DFT results

Formula & Symmetry & System & Functional & Remark & Work function φ [eV] \\
\hline
Pd$_{6}$SnTe$_{2}$ (100) & I4mm, #107 & thickness t = 4.0 Å & DFT-HSE06 & doubtful: the k-mesh, or the interpolation on it, may be too coarse & 4.9 \\
Cs$_{2}$Ni$_{3}$S$_{4}$ (110) & Fmmm, #69 & thickness t = 7.6 Å & r²SCAN+rVV10 & - & 3.6 \\
CaPtAl2 & R3m & (11-20) surface, 8.6 Å film & DFT-HSE06 & - & 3.9 \\
HfN$_{2}$Ta (10$\bar{1}$0) & P$\bar{3}$m1, #164 & thickness t = 7.7 Å & DFT-r2SCAN & - & 4.2 \\
Bi$_{2}$GaSbTe$_{6}$ & - & Te-site P (PTe) (site 5 of 6) in a sheet, 1/12 substitution & r²SCAN+SOC & - & 5.2 \\
AgInLaSr & - & slab model of the (110) surface, ca. 8 Å thick, outermost indium exchanged for aluminum & DFT-PBEsol & - & 3.1 \\
Mn3Fe & - & (0001) film, about 12 Å thick ({0001} on the underlying hexagonal axes), with Sn for the outermost Fe & DFT (LDA) & - & 4.5 \\
Nb$_{2}$Se & P4/nmm, #129 & two-dimensional crystal, layer count 1 & DFT-r2SCAN & - & 4.0 \\